{"formula": "CaPtP(11-20)", "sg": "No. 187", "case": "16.1 Å film", "xc": "HSE06", "remark": "doubtful: it includes the strain energy of another functional's geometry", "specific surface energy [J/m^2]": 1.18}
{"formula": "Ag2H2F5(100)", "sg": "No. 71", "case": "3.5 Å film", "xc": "LDA", "remark": "doubtful: it includes the strain energy of another functional's geometry", "specific surface energy [J/m^2]": 0.46}
{"formula": "HT-TiPtGe(001)", "case": "3.7 Å film", "xc": "PBEsol", "specific surface energy [J/m^2]": 1.92}
{"formula": "WMo2Ge6(010)", "sg": "No. 71", "case": "8.2 Å film", "xc": "HSEsol", "remark": "doubtful: it includes the strain energy of another functional's geometry", "specific surface energy [J/m^2]": 1.98}
{"formula": "MgCdS2(11-20)", "sg": "No. 160", "case": "4.1 Å film", "xc": "SevenNet-0 (machine-learned potential)", "specific surface energy [J/m^2]": 0.38}
{"formula": "CaRh2B2(010)", "sg": "No. 70", "case": "4.6 Å film", "xc": "rMS-RPBEl", "remark": "doubtful: it includes the strain energy of another functional's geometry", "specific surface energy [J/m^2]": 1.64}
{"formula": "Na3Sr2CaSb2Bi(010)", "sg": "No. 38", "case": "20.9 Å film", "xc": "PET-OMat-S (machine-learned potential)", "specific surface energy [J/m^2]": 0.53}
{"formula": "RuRh2Co(110)", "sg": "No. 123", "case": "7.5 Å film", "xc": "WC", "remark": "doubtful: it includes the strain energy of another functional's geometry", "specific surface energy [J/m^2]": 2.88}
{"formula": "ZrAu2(110)", "sg": "No. 139", "case": "10.0 Å film", "xc": "r²SCAN", "specific surface energy [J/m^2]": 1.16}
{"formula": "Zr2PdH2(100)", "sg": "No. 139", "case": "7.9 Å film", "xc": "HSE06", "remark": "doubtful: it includes the strain energy of another functional's geometry", "specific surface energy [J/m^2]": 1.76}
{"formula": "CsK2CdF5(010)", "sg": "No. 71", "case": "9.6 Å film", "xc": "HSEsol", "remark": "doubtful: it includes the strain energy of another functional's geometry", "specific surface energy [J/m^2]": 0.46}
{"formula": "CaZn2Bi2(10-11)", "sg": "No. 164", "case": "10.4 Å film", "xc": "r2SCAN+SOC", "specific surface energy [J/m^2]": 0.29}
{"formula": "Pd8AuIn2(001)", "sg": "No. 12", "case": "6.0 Å film", "xc": "HSE06", "remark": "doubtful: it includes the strain energy of another functional's geometry", "specific surface energy [J/m^2]": 1.39}
{"formula": "MgPb2Se3(10-10)", "sg": "No. 164", "case": "7.2 Å film", "xc": "WC", "remark": "doubtful: it includes the strain energy of another functional's geometry", "specific surface energy [J/m^2]": 0.63}
{"formula": "SnGeSiO6(11-20)", "sg": "No. 149", "case": "9.6 Å film", "xc": "r²SCAN", "specific surface energy [J/m^2]": 1.66}
{"formula": "gamma-lithium iron(III) oxide(001)", "sg": "No. 141", "case": "6.1 Å film", "xc": "PBEsol", "specific surface energy [J/m^2]": 0.72}
{"formula": "Ba5SSe4(100)", "sg": "No. 71", "case": "6.9 Å film", "xc": "HSE06", "specific surface energy [J/m^2]": 0.71}
{"formula": "Sr2IrZn(11-20)", "sg": "No. 160", "case": "6.5 Å film", "xc": "vdW-DF", "remark": "doubtful: it includes the strain energy of another functional's geometry", "specific surface energy [J/m^2]": 0.86}
{"formula": "Ti3Fe2Pd(110)", "sg": "No. 123", "case": "10.1 Å film", "xc": "optB86b-vdW", "remark": "doubtful: it includes the strain energy of another functional's geometry", "specific surface energy [J/m^2]": 2.39}
{"formula": "Sc3Rh2", "sg": "P-3m1", "case": "(0001) surface, 16.6 Å film", "xc": "HSE06", "remark": "doubtful: it includes the strain energy of another functional's geometry", "specific surface energy [J/m^2]": 1.03}
{"formula": "CaNi2In2(001)", "sg": "No. 12", "case": "9.7 Å film", "xc": "HSE06", "remark": "doubtful: it includes the strain energy of another functional's geometry", "specific surface energy [J/m^2]": 1.05}
{"formula": "Rb2TeAt6(101)", "sg": "No. 87", "case": "13.5 Å film", "xc": "PET-MAD-S 1.6+D3(BJ) (machine-learned potential)", "specific surface energy [J/m^2]": 0.13}
{"formula": "ZrTiMoPd(110)", "sg": "No. 216", "case": "6.8 Å film", "xc": "r2SCAN+SOC", "remark": "doubtful: it includes the strain energy of another functional's geometry", "specific surface energy [J/m^2]": 2.17}
{"formula": "CaZnP(001)", "sg": "No. 12", "case": "6.3 Å film", "xc": "PBEsol", "specific surface energy [J/m^2]": 0.54}
{"formula": "YNiGa(010)", "sg": "No. 62", "case": "6.4 Å film", "xc": "HSE12", "remark": "doubtful: it includes the strain energy of another functional's geometry", "specific surface energy [J/m^2]": 1.50}
{"formula": "In6Ga2Bi(010)", "sg": "No. 12", "case": "9.4 Å film", "xc": "PET-OMAD-S (machine-learned potential)", "specific surface energy [J/m^2]": 0.43}
{"formula": "Y2RhAl4Ge2(001)", "sg": "No. 139", "case": "9.8 Å film", "xc": "PET-OMat-S (machine-learned potential)", "specific surface energy [J/m^2]": 0.83}
{"formula": "CaHgBr2", "sg": "R-3m", "case": "(11-20) surface, 10.4 Å film", "xc": "PBEsol", "specific surface energy [J/m^2]": 0.18}
{"formula": "Mg2La3Au3Sn(010)", "sg": "No. 38", "case": "19.6 Å film", "xc": "vdW-DF-cx", "remark": "doubtful: it includes the strain energy of another functional's geometry", "specific surface energy [J/m^2]": 1.46}
{"formula": "CaCrO3", "sg": "Pnma", "case": "(001) surface, 7.8 Å film", "xc": "vdW-DF-C09", "remark": "not the ground state; doubtful: it includes the strain energy of another functional's geometry", "specific surface energy [J/m^2]": 1.44}
{"formula": "Y2VAsO8(100)", "sg": "No. 119", "case": "10.6 Å film", "xc": "SevenNet-0+D3(BJ) (machine-learned potential)", "specific surface energy [J/m^2]": 0.75}
{"formula": "DyCuOSe(100)", "sg": "No. 129", "case": "3.8 Å film", "xc": "r²SCAN", "remark": "not the ground state", "specific surface energy [J/m^2]": 0.57}